Computed values

reaction [In(H<sub>2</sub>O)<sub>6</sub>]³⁺ + CH<sub>4</sub>N<sub>2</sub>S ⇌ [In(CH<sub>4</sub>N<sub>2</sub>S)(H<sub>2</sub>O)<sub>5</sub>]³⁺ + H<sub>2</sub>O in aqueous solution, ligand, in any protonation state: thiourea | PBE0-D3(BJ)/SMD//B3LYP-D4 with no outer waters (remark: the same calculation in ωB97M-V/SMD missed its lab check; the method's mean absolute error on like measurements is 8.8 log units) | log10 of the binding constant at 25 °C: 3.4
the aqueous equilibrium [In(C2H7NO)(H2O)4]³⁺ + C2H7NO ⇌ [In(C2H7NO)2(H2O)2]³⁺ + 2 H2O, ligand, in any protonation state: ethanolamine | ωB97M-V/C-PCM//B3LYP-D4 with no outer waters (remark: the same calculation in ωB97M-V/SMD missed its lab check) | log10 of the binding constant at 25 °C: 11.1
displacement of one H<sub>2</sub>O from [Mg(H<sub>2</sub>O)<sub>6</sub>]²⁺(aq) by C<sub>4</sub>H<sub>4</sub>O<sub>6</sub>²⁻(aq) to form [Mg(C<sub>4</sub>H<sub>4</sub>O<sub>6</sub>)(H<sub>2</sub>O)<sub>5</sub>](aq), ligand, in any protonation state: L-tartrate | PBE0-D3(BJ)/SMD//B3LYP-D4 with no outer waters (remark: the same calculation in ωB97M-V/SMD missed its lab check; the method's mean absolute error on like measurements is 8.8 log units) | log10 of the binding constant at 25 °C: 7.6
binding of HO<sub>2</sub>⁻ to [Mn(HO<sub>2</sub>)<sub>2</sub>(H<sub>2</sub>O)<sub>4</sub>] in water to give [Mn(HO<sub>2</sub>)<sub>3</sub>(H<sub>2</sub>O)<sub>3</sub>]⁻ and H<sub>2</sub>O, ligand, in any protonation state: peroxide | r2SCAN-D4/SMD//B3LYP-D4 with no outer waters (remark: the same calculation in ωB97M-V/SMD missed its lab check; the method's mean absolute error on like measurements is 8.8 log units) | log10 of the binding constant at 25 °C: 6.9
reaction [Ru(H<sub>2</sub>O)<sub>6</sub>]³⁺ + C<sub>3</sub>H<sub>6</sub>NO<sub>2</sub>⁻ ⇌ [Ru(C<sub>3</sub>H<sub>6</sub>NO<sub>2</sub>)(H<sub>2</sub>O)<sub>4</sub>]²⁺ + 2 H<sub>2</sub>O in aqueous solution, ligand, in any protonation state: β-alaninate | LC-ωPBE-D3(BJ)/SMD//B3LYP-D4 with no outer waters (remark: the same calculation in ωB97M-V/SMD missed its lab check; the method's mean absolute error on like measurements is 8.8 log units) | log10 of the binding constant at 25 °C: 30.8
complex formation equilibrium [Al(H<sub>2</sub>O)<sub>6</sub>]³⁺ + C<sub>4</sub>H<sub>5</sub>NO<sub>4</sub>²⁻ ⇄ [Al(C<sub>4</sub>H<sub>5</sub>NO<sub>4</sub>)(H<sub>2</sub>O)<sub>3</sub>]⁺ + 3 H<sub>2</sub>O in aqueous medium, ligand, in any protonation state: iminodiacetate | ωB97M-V/SMD//B3LYP-D4 with 12 explicit outer waters plus a DLPNO-CCSD(T) correction found without them (remark: the same calculation in ωB97M-V/SMD missed its lab check; the method's mean absolute error on like measurements is 2.3 log units; a structure keeps a stray imaginary mode) | log10 of the binding constant at 25 °C: 15.5
complexation reaction [SbF<sub>5</sub>(H<sub>2</sub>O)] + F⁻ ⇌ [SbF<sub>6</sub>]⁻ + H<sub>2</sub>O in aqueous solution | DLPNO-CCSD(T)/CBS//B3LYP-D4 plus ωB97M-V/SMD solvation with no outer waters (remark: the same calculation in ωB97M-V/SMD missed its lab check; the method's mean absolute error on like measurements is 9.5 log units) | log10 of the binding constant at 25 °C: 29.9
aqueous equilibrium [Cd(HO2)2(H2O)5] + HO2⁻ ⇌ [Cd(HO2)3(H2O)2]⁻ + 3 H2O, ligand, in any protonation state: peroxide | ωB97M-V/SMD//B3LYP-D4 with 12 explicit outer waters (remark: this method missed its lab check; the method's mean absolute error on like measurements is 1.8 log units) | log10 of the binding constant at 25 °C: -3.4 | standard Gibbs energy of reaction at 25 °C: 19.6 kJ/mol
the aqueous equilibrium [Ga(NH3)(H2O)5]³⁺ + NH3 ⇌ [Ga(NH3)2(H2O)4]³⁺ + H2O | LC-ωPBE-D3(BJ)/SMD//B3LYP-D4 with no outer waters (remark: the same calculation in ωB97M-V/SMD missed its lab check; the method's mean absolute error on like measurements is 8.8 log units) | log10 of the binding constant at 25 °C: 8.5
aqueous complex formation ([Co(H<sub>2</sub>O)<sub>6</sub>]^2+ + C<sub>3</sub>H<sub>3</sub>N<sub>2</sub>^- = [Co(C<sub>3</sub>H<sub>4</sub>N<sub>2</sub>)(OH)(H<sub>2</sub>O)<sub>4</sub>]^+ + H<sub>2</sub>O), ligand, in any protonation state: imidazole | LC-ωPBE-D3(BJ)/SMD//B3LYP-D4 with no outer waters (remark: the same calculation in ωB97M-V/SMD missed its lab check; the method's mean absolute error on like measurements is 8.8 log units) | log10 of the binding constant at 25 °C: 13.1
formation of [Ir(NO<sub>3</sub>)(H<sub>2</sub>O)<sub>5</sub>]²⁺ from [Ir(H<sub>2</sub>O)<sub>6</sub>]³⁺ and NO<sub>3</sub>⁻ in aqueous solution with release of H<sub>2</sub>O, ligand, in any protonation state: nitrate | r2SCAN-D4/SMD//B3LYP-D4 with 12 explicit outer waters (remark: the same calculation in ωB97M-V/SMD missed its lab check; the method's mean absolute error on like measurements is 1.9 log units) | log10 of the binding constant at 25 °C: 1.2
reaction of [Au(H<sub>2</sub>O)<sub>2</sub>]⁺ with CH<sub>4</sub>N<sub>2</sub>S in water to give [Au(CH<sub>4</sub>N<sub>2</sub>S)(H<sub>2</sub>O)]⁺ and H<sub>2</sub>O, ligand, in any protonation state: thiourea | r2SCAN-D4/SMD//B3LYP-D4 with 12 explicit outer waters (remark: the same calculation in ωB97M-V/SMD missed its lab check; the method's mean absolute error on like measurements is 1.9 log units; a structure keeps a stray imaginary mode) | log10 of the binding constant at 25 °C: 14.9
complexation reaction [MnF<sub>2</sub>(H<sub>2</sub>O)<sub>4</sub>] + F⁻ ⇌ [MnF<sub>3</sub>(H<sub>2</sub>O)<sub>3</sub>]⁻ + H<sub>2</sub>O in aqueous solution | PBE0-D3(BJ)/SMD//B3LYP-D4 with 12 explicit outer waters (remark: the same calculation in ωB97M-V/SMD missed its lab check; the method's mean absolute error on like measurements is 2.2 log units) | log10 of the binding constant at 25 °C: -3.7
complex formation equilibrium [Ru(H<sub>2</sub>O)<sub>6</sub>]³⁺ + C<sub>5</sub>H<sub>7</sub>NO<sub>4</sub>²⁻ ⇄ [Ru(C<sub>5</sub>H<sub>8</sub>NO<sub>4</sub>)(OH)(H<sub>2</sub>O)<sub>3</sub>]⁺ + 2 H<sub>2</sub>O in aqueous medium, ligand, in any protonation state: L-glutamate | PBE0-D3(BJ)/SMD//B3LYP-D4 with no outer waters (remark: the same calculation in ωB97M-V/SMD missed its lab check; the method's mean absolute error on like measurements is 8.8 log units) | log10 of the binding constant at 25 °C: 41.9
reaction [In(H<sub>2</sub>O)<sub>6</sub>]³⁺ + SO<sub>3</sub>²⁻ ⇌ [In(SO<sub>3</sub>)(H<sub>2</sub>O)<sub>5</sub>]⁺ + H<sub>2</sub>O in aqueous solution, ligand, in any protonation state: sulfite | ωB97M-V/SMD//B3LYP-D4 with no outer waters (remark: this method missed its lab check; the method's mean absolute error on like measurements is 8.1 log units) | log10 of the binding constant at 25 °C: 24.5 | standard Gibbs energy of reaction at 25 °C: -139.7 kJ/mol
complexation reaction [TaCl<sub>5</sub>(H<sub>2</sub>O)] + Cl⁻ ⇌ [TaCl<sub>6</sub>]⁻ + H<sub>2</sub>O in aqueous solution | r2SCAN-D4/SMD//B3LYP-D4 with no outer waters (remark: the same calculation in ωB97M-V/SMD missed its lab check; the method's mean absolute error on like measurements is 8.8 log units) | log10 of the binding constant at 25 °C: 11.5
the aqueous equilibrium [ScF4(H2O)2]⁻ + F⁻ ⇌ [ScF5(H2O)]²⁻ + H2O | PBE0-D3(BJ)/SMD//B3LYP-D4 with no outer waters (remark: the same calculation in ωB97M-V/SMD missed its lab check; the method's mean absolute error on like measurements is 8.8 log units) | log10 of the binding constant at 25 °C: 10.2
the aqueous equilibrium [Co(H2O)6]²⁺ + C2H2N3⁻ ⇌ [Co(C2H2N3)(H2O)5]⁺ + H2O, ligand, in any protonation state: 1,2,3-triazole | PBE0-D3(BJ)/SMD//B3LYP-D4 with 12 explicit outer waters (remark: the same calculation in ωB97M-V/SMD missed its lab check; the method's mean absolute error on like measurements is 2.2 log units) | log10 of the binding constant at 25 °C: 6.9
aqueous ligand substitution [In(H<sub>2</sub>O)<sub>6</sub>]³⁺ + C<sub>2</sub>H<sub>7</sub>NO → [In(C<sub>2</sub>H<sub>7</sub>NO)(H<sub>2</sub>O)<sub>4</sub>]³⁺ + 2 H<sub>2</sub>O, ligand, in any protonation state: ethanolamine | ωB97M-V/SMD//B3LYP-D4 with no outer waters (remark: this method missed its lab check; the method's mean absolute error on like measurements is 8.1 log units) | log10 of the binding constant at 25 °C: 8.8 | standard Gibbs energy of reaction at 25 °C: -50.4 kJ/mol
the aqueous equilibrium [Ru(H2O)6]³⁺ + C6H4NO2⁻ ⇌ [Ru(C6H4NO2)(H2O)4]²⁺ + 2 H2O, ligand, in any protonation state: picolinate | r2SCAN-D4/SMD//B3LYP-D4 with 12 explicit outer waters (remark: the same calculation in ωB97M-V/SMD missed its lab check; the method's mean absolute error on like measurements is 1.9 log units) | log10 of the binding constant at 25 °C: 17.3
the aqueous equilibrium [Co(H2O)6]²⁺ + NCS⁻ ⇌ [Co(NCS)(H2O)5]⁺ + H2O, ligand, in any protonation state: thiocyanate | ωB97M-V/SMD//B3LYP-D4 with no outer waters (remark: this method missed its lab check; the method's mean absolute error on like measurements is 8.1 log units) | log10 of the binding constant at 25 °C: 5.5 | standard Gibbs energy of reaction at 25 °C: -31.4 kJ/mol
aqueous complex formation ([Ni(H<sub>2</sub>O)<sub>6</sub>]^2+ + C<sub>3</sub>H<sub>3</sub>N<sub>2</sub>^- = [Ni(C<sub>3</sub>H<sub>4</sub>N<sub>2</sub>)(OH)(H<sub>2</sub>O)<sub>4</sub>]^+ + H<sub>2</sub>O), ligand, in any protonation state: imidazole | ωB97M-V/SMD//B3LYP-D4 with no outer waters (remark: this method missed its lab check; the method's mean absolute error on like measurements is 8.1 log units) | log10 of the binding constant at 25 °C: 10.3 | standard Gibbs energy of reaction at 25 °C: -58.6 kJ/mol
the aqueous equilibrium [Pd(H2O)4]²⁺ + C5H7O2⁻ ⇌ [Pd(C5H7O2)(H2O)2]⁺ + 2 H2O, ligand, in any protonation state: acetylacetonate | ωB97M-V/SMD//B3LYP-D4 with no outer waters (remark: this method missed its lab check; the method's mean absolute error on like measurements is 8.1 log units; a structure keeps a stray imaginary mode) | log10 of the binding constant at 25 °C: 27.2 | standard Gibbs energy of reaction at 25 °C: -155.1 kJ/mol
reaction [Fe(NH<sub>3</sub>)(H<sub>2</sub>O)<sub>5</sub>]³⁺ + NH<sub>3</sub> ⇌ [Fe(NH<sub>3</sub>)<sub>2</sub>(H<sub>2</sub>O)<sub>4</sub>]³⁺ + H<sub>2</sub>O in aqueous solution | r2SCAN-D4/SMD//B3LYP-D4 with no outer waters (remark: the same calculation in ωB97M-V/SMD missed its lab check; the method's mean absolute error on like measurements is 8.8 log units) | log10 of the binding constant at 25 °C: 5.8